{"compound": "one-monolayer-thick NbOI₂ nanosheet adopting the NbOI₂ structure type", "system": "at +2% strain along the metal-oxygen chain axis with the other axis held, relaxed from a polar start", "method": "r2SCAN meta-GGA", "remark": "not checked against measurements", "2D stress along the metal-oxygen chain axis (positive if tensile) [N/m]": 1.43, "2D stress along the halogen-bridged axis (positive if tensile) [N/m]": 0.09}